a regular Si-O bond near the interface of amorphous SiO2 on β-Ga2O3(-201), 1.7 Å into the amorphous SiO2 from interface 1, total charge 0, reaction: Si-O + HF → Si-F + H-O
functional: HISS
remark: one path at one site in one model; the bonds that change differ from those named; an end point may not be fully relaxed; the top is that of the reactants' approach, before the bond breaks; the reactants have a lower arrangement; not checked against measurements
E_a,fwd: 0.91 eV

Si–C bond oxidation by H2O2 in aqueous solution for the Si(OH)2F-CH3 cluster model of low-k organosilicate glass, stepwise oxidative pathway, 1 M etchant, 3 added explicit waters
functional: ωB97M-V/SMD//B3LYP-D4
remark: this method missed its lab check
electronic energy ΔE of the prereaction complex referenced to the free reactants: -41.9 kJ/mol
ΔE_elec of TS1 (Si–O formation, H transfer) vs. separated reactants: 12.0 kJ/mol
electronic energy change on forming the intermediate adduct from the isolated reactants: 9.0 kJ/mol
electronic energy of the post-reaction complex with respect to the separated reactants: -376.4 kJ/mol

amorphous ternary oxide containing indium and gallium in a mole ratio of 3 to 1, In atom (bonded to 4 O at 2.03 to 2.09 Å), quenched structure 8, no defects
functional: LAK on r2SCAN geometries
remark: such values missed their lab check, which had only other elements; a learned potential made the glass
quadrupole coupling constant C_Q of ¹¹⁵In: 219 MHz

Nb2N (P-31m, trigonal), potassium impurity atoms dissolved, element-rich limits at μ_i = μ_i(pure element) or where a vacancy formation energy reaches zero, other compounds neglected
functional: PBEsol on r2SCAN geometries
remark: the same calculation in r2SCAN missed its lab check
activation energy for Nb-vacancy-mediated diffusion at equilibrium under Nb-rich conditions, referenced to the most stable site: 6.18 eV
equilibrium E_a for Nb-vacancy-assisted diffusion from the ground-state site, N-rich: 4.57 eV

MgZnO2 (Pmc21) with Ta on 6.25% of the Mg sites (1.3×10²¹ cm⁻³), ordered alloy, periodic array of neutral dopants, at the undoped r2SCAN lattice, site symmetry 1, no spin-orbit coupling
functional: TASK on r2SCAN geometries
remark: not checked against measurements; another form is close in energy, and other methods may prefer it
ΔE_V on doping (host-core aligned): -0.037 eV
spectral weight retained by the valence band edge: 80 %
Ta-projected weight of the valence-band edge: 0.5 %
conduction-band shift ΔE_c relative to the undoped crystal, aligned at the host cores: 0.247 eV
remaining spectral weight at the bottom of the conduction band: 66 %
CBM weight on Ta: 25 %

wurtzite ZnO (P63mc, hexagonal), Ru substituting for Zn, net magnetization 1 μB (q = +3), 0 μB (q = +2)
functional: r2SCAN meta-GGA
remark: one charge would lose its carrier to a band; from an extrapolated curve; such values missed their lab check
E_rel (q = +3, from the q = +2 geometry): 0.58 eV
Huang–Rhys factor in charge state +3, starting from the geometry of charge state +2: 16

α-SnO (P4/nmm), Na on Sn's site next to interstitial H, charge 0, C1 symmetry, local vibrational mode: the 3rd highest of 3, a bend or wag of H across its bond to O
functional: r2SCAN meta-GGA
H→D isotope shift of the defect's harmonic vibrational frequency: -201.3 cm-1
harmonic frequency ratio r = ω(H)/ω(D) for deuterium substitution of the defect's hydrogen: 1.352
Δω_harm (¹⁶O → ¹⁸O at an O site 0.98 Å from the defect H): -1.9 cm-1

uncovered (110) face of tungsten, O atom (bonded to C and Si, and to 2 W of the surface) of intact adsorbed Si(OEt)4, surface coverage 0.88 nm⁻²
functional: r2SCAN+rVV10
remark: partly dissociated, with a bond stretched by over 18%; at best metastable, as a reacted form is lower
length of the O–C bond: 1.45 Å
length of the O–Si bond: 1.99 Å
distance from O to the nearest surface W atom: 2.24 Å
maximum O–W bond distance to the substrate: 2.32 Å
height relative to the topmost heavy atom of the surface before adsorption: 1.9 Å

NbC (Fm-3m, cubic), Be diffusion by exchange with a vacancy, replacing carbon, with a carbon-site vacancy as its partner
functional: r2SCAN meta-GGA
remark: not checked against measurements
solute–vacancy binding energy (positive = attractive): -0.07 eV

amorphous ternary oxide containing indium and gallium in a mole ratio of 1 to 5, O atom (neighbours Ga at 1.84 Å (which has 4 O), Ga at 1.89 Å (4 O), In at 2.20 Å (5 O); 2.44 Å from the defect) at an O vacancy (charge +2; the missing O was bonded to 3 Ga; nearest metals Ga at 2.1 Å, Ga at 2.6 Å, Ga at 2.7 Å, Ga at 3.1 Å and Ga at 3.4 Å), 1 eV broadening applied, energy calibrant: measured ZnO peak
functional: r2SCAN with half a core hole
remark: not checked against measurements; a learned potential made the glass; includes a lasting rearrangement of the glass
O K-edge σ_abs at peak 1 of 4: 1.36 Mb
X-ray absorption cross-section σ at the 2nd of 4 O K-edge peaks: 1.03 Mb
oxygen K-edge X-ray absorption cross section at peak 3 of 4: 0.73 Mb
σ_abs at the 4th of 4 O K-edge maxima: 0.46 Mb

TaP (I41md, tetragonal), freestanding 0.57-nm-thick (001)-oriented thin film, non-symmetric slab, 4 layers of atoms, tantalum-terminated upper face decorated with ordered nitrogen adatoms at an areal density of 9 nm⁻²
functional: RPBE on rescaled r2SCAN geometries
remark: not checked against measurements
adsorption energy per N atom relative to ½ N2 (negative = bound, no ZPE): -0.82 eV

Ru (P63/mmc, hexagonal), cleavage along a (0001) plane doped with Al at Ru sites, Al areal density 15.79 nm⁻², i.e. 1 per 2D primitive cell, uncharged cell, interlayer spacing 2.13 Å at the cut
functional: r2SCAN meta-GGA
remark: not checked against measurements
W_sep(with Al) − W_sep(pure) per Al atom for rigid cleavage: -0.26 eV
ideal cleavage strength (rigid separation): 38.5 GPa
relative change in maximum cleavage stress compared with the pristine crystal: -0.5 %